DFT results

aqueous equilibrium [Hf(H2O)8]⁴⁺ ⇌ [Hf(OH)(H2O)7]³⁺ + H⁺ | DLPNO-CCSD(T)/CBS//B3LYP-D4 plus ωB97M-V/SMD solvation with no outer waters and a literature proton hydration energy (remark: the same calculation in ωB97M-V/SMD missed its lab check; the method's mean absolute error on like measurements is 4.4 log units) | pKa at 25 °C: -7.9
acid dissociation [Si(H3SiO4)(OH)3] ⇌ [Si(H2SiO4)(OH)3]⁻ + H⁺ in water, ligand, in any protonation state: silicate | ωB97M-V/SMD//B3LYP-D4 with 12 explicit outer waters plus a DLPNO-CCSD(T) correction found without them (remark: the same calculation in ωB97M-V/SMD missed its lab check; the method's mean absolute error on like measurements is 1.9 log units; a structure keeps a stray imaginary mode) | pKa at 25 °C: 8.4
reaction [Ta(O2)(OH)4(H2O)]⁻(aq) ⇌ [Ta(O2)(OH)5]²⁻(aq) + H⁺(aq), ligand, in any protonation state: peroxide | ωB97M-V/SMD//B3LYP-D4 with 12 explicit outer waters (remark: this method missed its lab check; the method's mean absolute error on like measurements is 1.6 log units) | pKa at 25 °C: 5.4 | standard Gibbs energy of reaction at 25 °C: 30.8 kJ/mol
acid dissociation [TaO(OH)3(H2O)2] ⇌ [TaO(OH)4(H2O)]⁻ + H⁺ in water | ωB97M-V/C-PCM//B3LYP-D4 with no outer waters and a literature proton hydration energy (remark: the same calculation in ωB97M-V/SMD missed its lab check) | pKa at 25 °C: 3.9
acid dissociation [AgCl(H2O)3] ⇌ [AgCl(OH)]⁻ + H⁺ + 2 H2O in water | ωB97M-V/SMD//B3LYP-D4 with 12 explicit outer waters (remark: this method missed its lab check; the method's mean absolute error on like measurements is 1.6 log units) | pKa at 25 °C: 11.4 | standard Gibbs energy of reaction at 25 °C: 65.3 kJ/mol
reaction [Ru(NH3)4(H2O)2]³⁺ ⇌ [Ru(NH3)4(OH)(H2O)]²⁺ + H⁺ in aqueous solution | LC-ωPBE-D3(BJ)/SMD//B3LYP-D4 with no outer waters and a literature proton hydration energy (remark: the same calculation in ωB97M-V/SMD missed its lab check; the method's mean absolute error on like measurements is 4.1 log units) | pKa at 25 °C: 1.8
the aqueous equilibrium [Ag(NH2OH)(H2O)3]⁺ ⇌ [Ag(NH2OH)(OH)] + 2 H2O + H⁺, ligand, in any protonation state: hydroxylamine | ωB97M-V/C-PCM//B3LYP-D4 with no outer waters and a literature proton hydration energy (remark: the same calculation in ωB97M-V/SMD missed its lab check) | pKa at 25 °C: 10.8
the aqueous equilibrium [Ge(C6H5O7)(OH)2(H2O)]⁻ ⇌ [Ge(C6H4O7)(OH)2(H2O)]²⁻ + H⁺, ligand, in any protonation state: citrate | ωB97M-V/C-PCM//B3LYP-D4 with no outer waters and a literature proton hydration energy (remark: the same calculation in ωB97M-V/SMD missed its lab check) | pKa at 25 °C: 6.6
acid dissociation [WO2Cl(OH)(H2O)2] ⇌ [WO2Cl(OH)2(H2O)]⁻ + H⁺ in water | r2SCAN-D4/SMD//B3LYP-D4 with 12 explicit outer waters (remark: the same calculation in ωB97M-V/SMD missed its lab check; the method's mean absolute error on like measurements is 2.6 log units) | pKa at 25 °C: -0.2
the aqueous equilibrium C3H5N2⁺ ⇌ C3H4N2 + H⁺, ligand, in any protonation state: pyrazole | ωB97M-V/C-PCM//B3LYP-D4 with no outer waters and a literature proton hydration energy (remark: the same calculation in ωB97M-V/SMD missed its lab check) | pKa at 25 °C: -2.1
aqueous-phase deprotonation [Zn(C3H4N2)(H2O)5]²⁺ → [Zn(C3H4N2)(OH)(H2O)3]⁺ + H⁺ + H2O, ligand, in any protonation state: imidazole | ωB97M-V/C-PCM//B3LYP-D4 with no outer waters and a literature proton hydration energy (remark: the same calculation in ωB97M-V/SMD missed its lab check) | pKa at 25 °C: 4.9
dissociation of aqueous [Ge(H2O)4]²⁺ into [Ge(OH)(H2O)3]⁺ and H⁺ | ωB97M-V/SMD//B3LYP-D4 with no outer waters and a literature proton hydration energy (remark: this method missed its lab check; the method's mean absolute error on like measurements is 4.1 log units) | pKa at 25 °C: -9.5 | standard Gibbs energy of reaction at 25 °C: -54.1 kJ/mol
the aqueous equilibrium [ZnF(H2O)5]⁺ ⇌ [ZnF(OH)(H2O)3] + H2O + H⁺ | r2SCAN-D4/SMD//B3LYP-D4 with no outer waters and a literature proton hydration energy (remark: the same calculation in ωB97M-V/SMD missed its lab check; the method's mean absolute error on like measurements is 4.0 log units) | pKa at 25 °C: 9.4
dissociation of aqueous [Cd(NH2OH)(H2O)5]²⁺ into [Cd(NH2OH)(OH)(H2O)4]⁺ and H⁺, ligand, in any protonation state: hydroxylamine | ωB97M-V/SMD//B3LYP-D4 with 12 explicit outer waters plus a DLPNO-CCSD(T) correction found without them (remark: the same calculation in ωB97M-V/SMD missed its lab check; the method's mean absolute error on like measurements is 1.9 log units) | pKa at 25 °C: 8.2
the aqueous equilibrium [Ga(C3H4N2)(H2O)5]³⁺ ⇌ [Ga(C3H4N2)(OH)(H2O)4]²⁺ + H⁺, ligand, in any protonation state: imidazole | LC-ωPBE-D3(BJ)/SMD//B3LYP-D4 with no outer waters and a literature proton hydration energy (remark: the same calculation in ωB97M-V/SMD missed its lab check; the method's mean absolute error on like measurements is 4.1 log units) | pKa at 25 °C: -1.0
the aqueous equilibrium [Mn(NH3)(H2O)6]²⁺ ⇌ [Mn(NH3)(OH)(H2O)4]⁺ + H2O + H⁺ | LC-ωPBE-D3(BJ)/SMD//B3LYP-D4 with no outer waters and a literature proton hydration energy (remark: the same calculation in ωB97M-V/SMD missed its lab check; the method's mean absolute error on like measurements is 4.1 log units) | pKa at 25 °C: 7.0
acid dissociation [Fe(OH)3(H2O)3] ⇌ [Fe(OH)4]⁻ + H⁺ + 2 H2O in water | r2SCAN-D4/SMD//B3LYP-D4 with 12 explicit outer waters (remark: the same calculation in ωB97M-V/SMD missed its lab check; the method's mean absolute error on like measurements is 2.6 log units) | pKa at 25 °C: 6.0
acid dissociation [MoO2(C2H4NO2)(C2H5NO2)(OH)] ⇌ [MoO3(C2H4NO2)(C2H5NO2)]⁻ + H⁺ in water, ligand, in any protonation state: glycinate | ωB97M-V/SMD//B3LYP-D4 with no outer waters and a literature proton hydration energy (remark: this method missed its lab check; the method's mean absolute error on like measurements is 4.1 log units) | pKa at 25 °C: 5.1 | standard Gibbs energy of reaction at 25 °C: 28.8 kJ/mol
reaction [Fe(H2O)6]³⁺ ⇌ [Fe(OH)(H2O)5]²⁺ + H⁺ in aqueous solution | r2SCAN-D4/SMD//B3LYP-D4 with no outer waters and a literature proton hydration energy (remark: the same calculation in ωB97M-V/SMD missed its lab check; the method's mean absolute error on like measurements is 4.0 log units) | pKa at 25 °C: -8.7
acid dissociation equilibrium C6H6O3 ⇌ H⁺ + C6H5O3⁻ in aqueous solution, ligand, in any protonation state: maltolate | PBE0-D3(BJ)/SMD//B3LYP-D4 with 12 explicit outer waters (remark: the method's mean absolute error on like measurements is 1.6 log units) | pKa at 25 °C: 6.0
acid dissociation [Zn(C4H4O6)(H2O)5] ⇌ [Zn(C4H4O6)(OH)(H2O)4]⁻ + H⁺ in water, ligand, in any protonation state: L-tartrate | ωB97M-V/SMD//B3LYP-D4 with 12 explicit outer waters (remark: this method missed its lab check; the method's mean absolute error on like measurements is 1.6 log units) | pKa at 25 °C: 12.7 | standard Gibbs energy of reaction at 25 °C: 72.5 kJ/mol
acid dissociation [Zn(C6H5O2)(H2O)4]⁺ ⇌ [Zn(C6H4O2)(H2O)4] + H⁺ in water, ligand, in any protonation state: catecholate | ωB97M-V/SMD//B3LYP-D4 with no outer waters and a literature proton hydration energy (remark: this method missed its lab check; the method's mean absolute error on like measurements is 4.1 log units) | pKa at 25 °C: 6.1 | standard Gibbs energy of reaction at 25 °C: 35.1 kJ/mol
the aqueous equilibrium [AuCl(H2O)] ⇌ [AuCl(OH)]⁻ + H⁺ | ωB97M-V/C-PCM//B3LYP-D4 with no outer waters and a literature proton hydration energy (remark: the same calculation in ωB97M-V/SMD missed its lab check) | pKa at 25 °C: 5.0
acid dissociation [Ir(OH)3(H2O)3]⁺ ⇌ [Ir(OH)4(H2O)2] + H⁺ in water | r2SCAN-D4/SMD//B3LYP-D4 with 12 explicit outer waters (remark: the same calculation in ωB97M-V/SMD missed its lab check; the method's mean absolute error on like measurements is 2.6 log units) | pKa at 25 °C: 2.3